Simulation summary

| crystal | symmetry | method | remark | direct-transition absorption onset at α = 1 × 10⁴ cm⁻¹ [eV] | calculated absorption threshold measured from the band-gap energy [eV] | direct-transition absorption onset at α = 10 × 10⁴ cm⁻¹ [eV] | direct optical absorption coefficient α at λ = 589 nm [per μm] | ideal solar cell efficiency η (thickness L = 0.5 μm, direct absorption) [%] |
|---|---|---|---|---|---|---|---|---|
| Rb3CeNb2O8 | P-3m1 | r2SCAN+U shifted to the HSE06 gap | - | 6.28 | 2.84 | 6.88 | 0.00 | 0.3 |
| rubidium thallium zinc fluoride Rb2TlZn2F7 | I4/mmm, tetragonal | r2SCAN shifted to the HSE06 gap | - | 5.84 | 0.37 | 5.86 | 0.00 | 0.0 |
| C4H7N3O | P21/c | r2SCAN+rVV10 shifted to the HSE06 gap | - | 6.51 | 0.14 | 6.82 | 0.00 | 0.0 |
| GdY3O6 | C2 | r2SCAN shifted to the HSE06 gap | - | 5.60 | 0.13 | 6.33 | 0.00 | 0.0 |
| cadmium beryllium oxide CdBeO2 | Pna2_1, orthorhombic | r2SCAN shifted to the HSE06 gap | - | 3.15 | 0.25 | 3.77 | 0.00 | 2.9 |
| C8H6CaO5 | P2_1/c, monoclinic | r2SCAN+rVV10 shifted to the HSE06 gap | - | 4.87 | 0.03 | 4.87 | 0.00 | 0.0 |
| barium strontium gallium oxide Ba2SrGa2O6 | I4/mmm, tetragonal | r2SCAN shifted to the HSE06 gap | - | 3.23 | 0.58 | 4.73 | 0.00 | 2.1 |
| CsHgAsCl6 | P312, trigonal | r2SCAN+rVV10 shifted to the HSE06 gap | - | 4.08 | 0.27 | 4.67 | 0.00 | 0.0 |
| C17H19IN2O | P-1, triclinic | r2SCAN+rVV10 shifted to the HSE06 gap | - | 3.05 | 0.06 | 3.10 | 0.00 | 3.9 |
| HoI2Cl | C2/m, monoclinic | r2SCAN+rVV10 shifted to the HSE06 gap | 4f levels left out | 4.20 | 0.37 | 4.39 | 0.00 | 0.0 |
| calcium titanium trioxide (CaTiO3) | P2_1/c, monoclinic | r2SCAN shifted to the HSE06 gap | - | 5.41 | 0.11 | 5.64 | 0.00 | 0.0 |
| La5As2O10Br | C2/m | r2SCAN shifted to the HSE06 gap | - | 4.49 | 0.08 | 5.01 | 0.00 | 0.0 |
| Sr4N2HI | R-3m, rhombohedral | r2SCAN shifted to the HSE06 gap | - | 2.92 | 0.04 | 3.25 | 0.00 | 5.5 |
| actinium aluminum chromium oxide Ac3Al2CrO9 | P-3m1, trigonal | r2SCAN+U shifted to the HSE06 gap | - | 5.44 | 0.60 | 6.50 | 0.00 | 0.0 |
| Ba2CaNpO6 | P21/c | r2SCAN shifted to the HSE06 gap | - | 5.22 | 1.00 | 5.31 | 0.00 | 0.0 |
| C8H8ClN3O5Ru | P-1 | r2SCAN+rVV10 shifted to the HSE06 gap | - | 3.66 | 0.30 | 3.70 | 0.00 | 0.8 |
| AcCoNbO6 | C2 | r2SCAN+U shifted to the HSE06 gap | - | 3.17 | 0.10 | 3.40 | 0.00 | 2.9 |
| C13H13F3O3S | Cc, monoclinic | r2SCAN+rVV10 shifted to the HSE06 gap | - | 4.93 | 0.04 | 4.93 | 0.00 | 0.0 |
| RbNaThBr6 | P-31c | r2SCAN+rVV10 shifted to the HSE06 gap | - | 5.81 | 0.08 | 5.88 | 0.00 | 0.0 |
| lanthanum niobium oxide LaNb7O19 | P321, trigonal | r2SCAN shifted to the HSE06 gap | - | 3.89 | 0.30 | 4.42 | 0.00 | 0.1 |
| C7H3Li2NO4 | C2/c, monoclinic | r2SCAN+rVV10 shifted to the HSE06 gap | - | 4.98 | 0.23 | 5.20 | 0.00 | 0.0 |
| copper(II) metavanadate (CuV2O6) | C2/c, monoclinic | r2SCAN shifted to the HSE06 gap | - | 3.80 | 0.18 | 4.02 | 0.00 | 0.3 |
| ordered Rb0.2K0.8Br | Immm, orthorhombic | r2SCAN+rVV10 shifted to the HSE06 gap | - | 5.65 | 0.01 | 6.40 | 0.00 | 0.0 |
| NaSnBrCl2 | P2_1/m, monoclinic | r2SCAN+rVV10 shifted to the HSE06 gap | - | 3.53 | 0.21 | 3.86 | 0.00 | 1.1 |